DFT results

## clean monoclinic HfO2(-111) surface, one impact of a neutral 35 eV Ar atom, incident along the normal, aimed at a point 0.1 Å from the middle of the widest gap between the top atoms, on a line that passes 0.30 Å from O 2.0 Å below the top and 1.78 Å from Hf 1.5 Å below the top, slab at 0 K
r2SCAN+rVV10 on r2SCAN geometries results
remark: not checked against measurements; one trajectory, not a mean
E_final − E_initial (relaxed slab + outgoing species at rest vs. untouched slab + free projectile): 2.65 eV

## bare Si(100) p(2x2) slab with tilted dimers, one impact of a neutral 50 eV Ar atom, launched straight down at a 0 K slab, toward a spot 0.1 Å from the highest Si atom, on a line 0.10 Å from a top Si and 1.82 Å from another Si 1.4 Å below the top
r2SCAN+rVV10 on r2SCAN geometries results
remark: not checked against measurements; a longer run might end differently; one trajectory, not a mean
E_final − E_initial (relaxed slab + outgoing species at rest vs. untouched slab + free projectile): 5.14 eV

## rearranged form of amorphous SiO2 with F, one impact of a neutral 25 eV Ar atom, incident along the normal, on a line that passes 0.81 Å from F at the top and 1.47 Å from Si 1.3 Å below the top, slab at 0 K
r²SCAN results
remark: not checked against measurements; one trajectory, not a mean; a learned potential made the glass
E_final − E_initial (relaxed slab + outgoing species at rest vs. untouched slab + free projectile): 2.88 eV